With DFT-r2SCAN, we obtain for PtIn₄ (P4/mmm) (remark: metallic, and in good metals electrons carry most of the heat) a B/G ratio of 3.81, a longitudinal speed of sound of 3.23 km/s, a transverse wave speed c_T of 1.42 km/s, an average sound speed v_avg of 1.61 km/s, a Debye temperature of 164 K and an amorphous limit of the lattice thermal conductivity of 0.40 W/m-K.
With DFT-r2SCAN, we obtain for Pt₂SnSb (Pmma) a 5d orbital population per Pt atom (occupied states) of 9.0, a centre of gravity of the occupied Pt 5d states with respect to the Fermi energy of -3.93 eV, a 5s orbital population per Sn atom (occupied states) of 1.5, a centre of gravity of the occupied Sn 5s states with respect to the Fermi energy of -7.78 eV, a 5p orbital population per Sn atom (occupied states) of 2.5 and a centre of gravity of the occupied Sn 5p states with respect to the Fermi energy of -3.90 eV.
With DFT-r2SCAN, we obtain for Rb3InV2O8 (P-3m1) a 4p orbital population per Rb atom (occupied states) of 6.0, a mean energy of the filled rubidium 4p states measured from the valence band edge of -8.60 eV, a 5s orbital population per In atom (occupied states) of 0.5, a mean energy of the filled indium 5s states measured from the valence band edge of -5.13 eV, a 5p orbital population per In atom (occupied states) of 0.7 and a mean energy of the filled indium 5p states measured from the valence band edge of -3.45 eV.
Calculations on GeS (germanium monosulfide) (P2₁/m) with r2SCAN+rVV10 yield a 4s orbital population per Ge atom (occupied states) of 1.7, a mean energy of the filled germanium 4s states measured from the valence band edge of -7.74 eV, a 4p orbital population per Ge atom (occupied states) of 2.1, a 3p orbital population per S atom (occupied states) of 4.4 and a mean energy of the filled sulfur 3p states measured from the valence band edge of -3.87 eV.
With DFT-r2SCAN, we obtain for FePt2 (P-62m) an unscreened Drude ħω_p of 5.53 eV, a lowest unscreened intraband plasma energy over electric-field directions of 4.21 eV, a plasmonic FOM (−Re ε/Im ε) at 633 nm of 0.09, a solar absorptivity of the opaque material of 37 %, a daylight transmittance of a 10 nm film of 20 % and a width of the energy range where the principal components of Re ε differ in sign of 0.00 eV.
Calculations on HoAgPb (P63mc) with DFT-r2SCAN yield a shear modulus G of 38.1 GPa, an E-modulus of 97.2 GPa, a negative ratio of transverse to axial strain of 0.28, a volumetric mass density of 10.9 g cm⁻³, a bulk modulus of elasticity of 71.2 GPa and an elastic anisotropy (universal index) of 0.25.
With r2SCAN+rVV10, we obtain for OsBr₃Cl (Cc) a volume per atom of 27 Å³/atom.
With r2SCAN+U, we obtain for LiMn3F7 (Cmcm) a net spin moment of 0.0 μB per atom.
With r2SCAN+rVV10, we obtain for Sc₂In₃UTe₆ (C2/m) an avg. Bader vol. (Sc) of 12.3 Å3, an avg. Bader vol. (In) of 29.0 Å3, an avg. Bader vol. (U) of 24.0 Å3 and an avg. Bader vol. (Te) of 41.0 Å3.
Calculations on RbCuBr₃ (I4/mmm) with r2SCAN+rVV10 yield a formation energy of -1.1 eV/atom.
With DFT-r2SCAN, we obtain for Sc₈Ru₂Pd (Imm2) a nearest-neighbour bond length d(Sc–Ru) of 2.57 Å and a nearest-neighbour bond length d(Sc–Pd) of 2.61 Å.
Calculations on Ba₄Sr₃Ca₂ (C2/m) with DFT-r2SCAN yield a 5p orbital population per Ba atom (occupied states) of 6.0 and a centre of gravity of the occupied Ba 5p states with respect to the Fermi energy of -14.53 eV.
With r2SCAN + spin-orbit coupling, we obtain for MnIn₃Br₅ (I4/mcm) a magnetic anisotropy constant K of -0.047 MJ/m³ and a MCA energy of -0.081 meV per magnetic atom.
Calculations on Sc₃Fe₄P₄ (Immm) with DFT-r2SCAN yield a 3d orbital population per Sc atom (occupied states) of 2.0, a centre of gravity of the occupied Sc 3d states with respect to the Fermi energy of -2.92 eV, a 3d orbital population per Fe atom (occupied states) of 6.8, a centre of gravity of the occupied Fe 3d states with respect to the Fermi energy of -2.71 eV, a 3p orbital population per P atom (occupied states) of 4.0 and a centre of gravity of the occupied P 3p states with respect to the Fermi energy of -4.61 eV.
Calculations on Nb₄Ru₇Ge₆ (Im3̄m) with DFT-r2SCAN yield an unscreened Drude ħω_p of 1.88 eV, a lowest plasmon energy ħω_pl of 21.53 eV, a solar absorptivity of the opaque material of 41 %, a daylight transmittance of a 10 nm film of 13 % and a ⟨ε_2^inter⟩ (800–2500 nm) of 35.
With DFT-r2SCAN, we obtain for Ta₂VB₆ (P6/mmm) a Bader partial charge averaged over Ta sites of 1.54 e, a Bader partial charge averaged over V sites of 1.29 e and a Bader partial charge averaged over B sites of -0.73 e.